Simulation summary

[transition-state theory on ωB97M-V//r2SCAN+rVV10] amorphous HfO2 with 6.7 OH per 100 Å² of surface, reaction [C2H5O]* + Hf(NEtMe)4 → NEtMe* + [C2H5O]Hf(NEtMe)3 (Hf(NEtMe)4 = tetrakis(ethylmethylamido)hafnium) at a full inhibitor layer of ethanol (bound by EtOH + OH* → C2H5O* + H2O; 5.9 per nm²), 1.19 nm² supercell, gas pressure 10 Pa (remark: not checked against measurements; crowded by its periodic images; from a constrained structure, not a true saddle; one patch of a glass that a learned potential made; with estimated vibrations): log10 of the site-normalized net reaction rate in s⁻¹ at 150 °C, with competing channels neglected = -26.9, log10 of the site-normalized net reaction rate in s⁻¹ at 250 °C, with competing channels neglected = -23.2, log10 of the site-normalized net reaction rate in s⁻¹ at 350 °C, with competing channels neglected = -20.6
[transition-state theory on optB88-vdW//r2SCAN+rVV10] clean (100) surface of TiN, reaction [C6H5N]H* + MoO2(acac)2 → [C6H5N]MoO(OH)(acac)2* (MoO2(acac)2 = bis(acetylacetonato)dioxomolybdenum) at a full inhibitor layer of aniline (bound by aniline → C6H6N* + ½ H2; 4.5 per nm²), 1.78 nm² supercell, gas pressure 10 Pa (remark: not checked against measurements; from a constrained structure, not a true saddle; its electronic state is in doubt; the final products' energy is unknown; with estimated vibrations): log10 of the site-normalized net reaction rate in s⁻¹ at 150 °C, with competing channels neglected = -54.7, log10 of the site-normalized net reaction rate in s⁻¹ at 250 °C, with competing channels neglected = -45.4, log10 of the site-normalized net reaction rate in s⁻¹ at 350 °C, with competing channels neglected = -39.0
[transition-state theory on rev-vdW-DF2//r2SCAN+rVV10] amorphous Si3N4 with 4.3×10¹⁴ cm⁻² NH2 and 4.3×10¹⁴ cm⁻² NH, reaction N-[C3H7Cl2Si]* + MoO2Cl2 → N-MoOCl2(O[C3H7Cl2Si])* at a full inhibitor layer of trichloro(propyl)silane (bound by Si(nPr)Cl3 + H* → SiC3H7Cl2* + HCl; 2.6 per nm²), 1.16 nm² supercell, gas pressure 10 Pa (remark: not checked against measurements; its edge-sharing tetrahedra may be unusually reactive; one patch of a glass that a learned potential made; the slab has a lower form; the top may be a constrained point on the way into the layer; with estimated vibrations): log10 of the first-order rate constant for reaction of the adsorbed species, in s⁻¹, at 400 °C = -5.3
[ωB97M-V//r2SCAN+rVV10] amorphous Al2O3 with 7.2 OH per 100 Å² of surface, (cyclopentadienyl)indium adsorbed on a full inhibitor layer of (dimethylamino)trimethylsilane (bound by SiMe3(NMe2) + H* → SiC3H9* + C2H7N; 2.7 per nm²), less one molecule per cell,, simulation cell cross-section 1.11 nm² (remark: not checked against measurements; one patch of a glass that a learned potential made; the slab has a lower form): energy change on adsorption of the intact molecule (negative if bound) = -0.99 eV
[r2SCAN+rVV10] bare CoSi2(111), ending in a Si-Co-Si trilayer, reaction Hf(NMe2)4 → C8H23HfN4* + H* (by C-H scission; Hf(NMe2)4 = tetrakis(dimethylamido)hafnium) at a full inhibitor layer of butanethiol (bound by BuSH → C4H9S* + H*; 3.6 per nm²), less one molecule per cell,, 1.10 nm² cell: Bader charge on the reacting Si atom in the transition state = 0.99 e, Bader charge on the reacting C atom in the transition state = -0.05 e, Bader charge on the reacting H atom in the transition state = -0.06 e
[transition-state theory on r2SCAN+rVV10] bare tungsten(110), reaction HfCp(NMe2)3 → Hf(C5H5)(NMe2)2* + NMe2* (HfCp(NMe2)3 = (cyclopentadienyl)tris(dimethylamido)hafnium) at a full inhibitor layer of 1-octanethiol (bound by OctSH → C8H17S* + ½ H2; 6.1 per nm²), 1.48 nm² supercell, gas pressure 10 Pa (remark: not checked against measurements; a structure isn't fully relaxed; a surface atom is drawn up, over an unknown barrier; from a constrained structure, not a true saddle; with estimated vibrations): log10 of the pre-exponential factor for the reaction from the adsorbed state in s⁻¹ at 250 °C = 8.2, log10 of the first-order rate constant for reaction of the adsorbed species, in s⁻¹, at 250 °C = -101.3
[transition-state theory on rev-vdW-DF2//r2SCAN+rVV10] bare molybdenum(110), reaction Ru(cymene)(chd) → Ru(chd)* + cymene* (Ru(cymene)(chd) = (1,3-cyclohexadiene)(p-cymene)ruthenium), 1.12 nm² supercell, gas pressure 10 Pa (remark: this method missed its lab check on sticking probabilities; a by-product's leaving isn't counted; a higher saddle may lie on the way; crowded by its periodic images; the adsorbed molecule has a nearly broken bond; the product can fall back, so it assumes a further step that takes 1 s; with estimated vibrations): log10 of the site-normalized net reaction rate in s⁻¹ at 150 °C, with competing channels neglected = -18.4, log10 of the site-normalized net reaction rate in s⁻¹ at 250 °C, with competing channels neglected = -14.6, log10 of the site-normalized net reaction rate in s⁻¹ at 350 °C, with competing channels neglected = -11.9, log10 of the site-normalized net reaction rate in s⁻¹ at 450 °C, with competing channels neglected = -10.0
[transition-state theory on rev-vdW-DF2//r2SCAN+rVV10] clean (001) surface of C54-TiSi2, reaction C6H9* + H2 → hexyne + H* at a full inhibitor layer of 3-hexyne (bound by hexyne → C6H9* + H*; 2.6 per nm²), 1.57 nm² supercell, gas pressure 10 Pa (remark: r2SCAN+rVV10 missed its lab check on layers' densities and losses; the slab has a lower form): Arrhenius activation energy of the reaction from the adsorbed state at 250 °C = 0.64 eV, log10 of the first-order rate constant for reaction of the adsorbed species, in s⁻¹, at 250 °C = 6.4, log10 of the reaction probability per impingement at T = 250 °C = -13.3
[transition-state theory on r2SCAN+rVV10] bare Ru(10-10), reaction Hf(NMe2)4 → C8H23HfN4* + H* (by C-H scission; Hf(NMe2)4 = tetrakis(dimethylamido)hafnium) at a full inhibitor layer of (dimethylamino)trimethylsilane (bound by SiMe3(NMe2) → SiC5H14N* + ½ H2; 2.2 per nm²), 0.92 nm² cell, gas at 10 Pa (remark: not checked against measurements; assumes that the H is carried off; crowded by its periodic images; its electronic state is in doubt; r2SCAN+rVV10's magnetism here may be an artefact; with estimated vibrations): log10 of the site-normalized net reaction rate in s⁻¹ at 150 °C, with competing channels neglected = -2.3, log10 of the site-normalized net reaction rate in s⁻¹ at 250 °C, with competing channels neglected = -3.2, log10 of the site-normalized net reaction rate in s⁻¹ at 350 °C, with competing channels neglected = -3.8
[transition-state theory on optB88-vdW//r2SCAN+rVV10] bare copper(111), tetrakis(dimethylamido)hafnium adsorbed on a full inhibitor layer of octylphosphonic acid (bound by OctPO3H2 → PC8H18O3* + ½ H2; 5.4 per nm²), 1.48 nm² supercell, gas pressure 10 Pa (remark: not checked against measurements; with estimated vibrations): log10 θeq of the intact molecule at 250 °C, neglecting reactions = -8.9
[optB88-vdW//r2SCAN+rVV10] Si0.5Ge0.5(100) surface with each dimer's Si bearing OH and its Ge bearing H, on alternate sides of the dimer row, reaction MoCl5 → MoCl4* + Cl* (opening one of the surface's Si-Ge bonds), simulation cell cross-section 1.22 nm² (remark: not checked against measurements; one random arrangement of the alloy): E(adsorbed products) − E(separated reactants), with the surface annealed = -1.98 eV
[transition-state theory on rev-vdW-DF2//r2SCAN+rVV10] clean (110) surface of NiAl, reaction MoO2Cl2 → MoOCl2* + O* at a full inhibitor layer of butanethiol (bound by BuSH → C4H9S* + ½ H2; 6.5 per nm²), 0.92 nm² supercell, gas pressure 10 Pa (remark: not checked against measurements; from a constrained structure, not a true saddle; includes a rearrangement of the surface; the inhibitors move aside, over an unknown barrier; the product can fall back, so it assumes a further step that takes 1 s; the top may be a constrained point on the way into the layer; with estimated vibrations): log10 of the site-normalized net reaction rate in s⁻¹ at 250 °C, with competing channels neglected = -15.4, log10 of the site-normalized net reaction rate in s⁻¹ at 400 °C, with competing channels neglected = -14.9, log10 of the site-normalized net reaction rate in s⁻¹ at 550 °C, with competing channels neglected = -14.7
[rev-vdW-DF2//r2SCAN+rVV10] hydroxylated m-ZrO2(-111) with 4.5 bridging OH/nm², reaction [C2H5O]* + Ru(tmm)(CO)3 → [C2H5O]Ru(tmm)(CO)2* + CO (Ru(tmm)(CO)3 = tricarbonyl(trimethylenemethane)ruthenium) at a full inhibitor layer of ethanol (bound by EtOH + OH* → C2H5O* + H2O; 4.5 per nm²), simulation cell cross-section 1.33 nm² (remark: not checked against measurements): ΔE_rxn (separated reactants → adsorbed products) = 1.62 eV, overall reaction energy, separated reactants to separated products = 1.63 eV
[rev-vdW-DF2//r2SCAN+rVV10] model native oxide of Mo: a-MoO3, 4.1 OH nm⁻², reaction O-H* + MoCl5 → O-MoCl4* + HCl at a full inhibitor layer of bis(dimethylamino)dimethylsilane (bound by SiMe2(NMe2)2 + H* → SiC4H12N* + C2H7N; 2.0 per nm²), less one molecule per cell,, simulation cell cross-section 1.46 nm² (remark: not checked against measurements; one patch of a glass that a learned potential made; the reference layer relaxed to a lower form): ΔE_rxn (separated reactants → adsorbed products) = -0.92 eV, overall reaction energy, separated reactants to separated products = -0.71 eV
[transition-state theory on ωB97M-V//r2SCAN+rVV10] amorphous SiO2 with 4.1 OH per 100 Å² of surface, reaction O-H* + RuCpEt(CO)2 → O-RuEt(CO)2* + CpH (RuCpEt(CO)2 = dicarbonyl(cyclopentadienyl)(ethyl)ruthenium) at a full inhibitor layer of bis(dimethylamino)dimethylsilane (bound by SiMe2(NMe2)2 + H* → SiC4H12N* + C2H7N; 2.1 per nm²), less one molecule per cell,, 1.45 nm² supercell, gas pressure 10 Pa (remark: not checked against measurements; one patch of a glass that a learned potential made; the reference layer relaxed to a lower form; the slab has a lower form; with estimated vibrations): log10 of the first-order rate constant for reaction of the adsorbed species, in s⁻¹, at 250 °C = -8.8
[r2SCAN+rVV10] wz-CoO(0001) with 5.7 bridging OH nm⁻², as a model of the native oxide on cobalt, ethanol adsorbed, simulation cell cross-section 1.40 nm² (remark: includes a rearrangement of the surface): adsorption entropy ΔS_ads at 250 °C and 1 bar, harmonic approximation = -160 J/(mol K)
[transition-state theory on HSE06-D3(BJ)//r2SCAN+rVV10] OH/4H-SiC(0001) (one OH on every first-layer Si), reaction Ru(PhEt)(Et-chd) → Ru(PhEt)* + Et-chd (with further changes of bonds; Ru(PhEt)(Et-chd) = (1-ethyl-1,4-cyclohexadiene)(ethylbenzene)ruthenium), 0.98 nm² supercell, gas pressure 10 Pa (remark: r2SCAN+rVV10 missed its lab check on sticking probabilities; a lower path may exist; from a constrained structure, not a true saddle; on the hexagonally stacked one of this polytype's two terraces; with estimated vibrations): log10 of the reaction probability per impingement at T = 250 °C = -23.2
[transition-state theory on r2SCAN+rVV10] clean (100) surface of TiC, bis(ethylcyclopentadienyl)ruthenium adsorbed on a full inhibitor layer of butanethiol (bound by BuSH → C4H9S* + H*; 2.5 per nm²), 1.21 nm² supercell, gas pressure 10 Pa (remark: not checked against measurements; with estimated vibrations): log10 θeq of the intact molecule at 250 °C, neglecting reactions = -5.3
[optB88-vdW//r2SCAN+rVV10] dimerized Si(100)-(2×1) slab bearing one NH2 per dimer along one side of the row and one H per dimer along the other, MoCl5 adsorbed, simulation cell cross-section 1.18 nm² (remark: not checked against measurements; includes a rearrangement of the surface; the adsorbed molecule has a nearly broken bond): energy change on adsorption of the intact molecule (negative if bound) = -1.89 eV
[transition-state theory on r2SCAN+rVV10 (no better than guessing on published processes)] bare cobalt(0001) versus amorphous SiO2, OH coverage 4.1 nm⁻², initial uptake of bis(tert-butylimido)bis(dimethylamido)molybdenum with no inhibitor, under 10 Pa of precursor (remark: this method missed its lab check on sticking probabilities; first steps on ideal surfaces, not a film's selectivity; one patch of a glass that a learned potential made; the slab has a lower form; this approach missed its lab check on selectivity; uptake on Co(0001) may be too high; uptake on SiO2 may be too high): log10(R_Co(0001)/R_SiO2) for uptake at 150 °C = 0.0, log10(R_Co(0001)/R_SiO2) for uptake at 250 °C = 0.0, log10(R_Co(0001)/R_SiO2) for uptake at 350 °C = 0.0
[transition-state theory on optB88-vdW//r2SCAN+rVV10] bare cobalt(0001), reaction Mo(NtBu)2(NMe2)2 → Mo(NtBu)(NMe2)2* + NtBu* (Mo(NtBu)2(NMe2)2 = bis(tert-butylimido)bis(dimethylamido)molybdenum), 1.47 nm² supercell, gas pressure 10 Pa (remark: r2SCAN+rVV10 missed its lab check on sticking probabilities; a higher saddle may lie on the way): log10 of the site-normalized net reaction rate in s⁻¹ at 150 °C, with competing channels neglected = 4.2, log10 of the site-normalized net reaction rate in s⁻¹ at 250 °C, with competing channels neglected = 4.1, log10 of the site-normalized net reaction rate in s⁻¹ at 350 °C, with competing channels neglected = 4.1, log10 of the site-normalized net reaction rate in s⁻¹ at 450 °C, with competing channels neglected = 4.0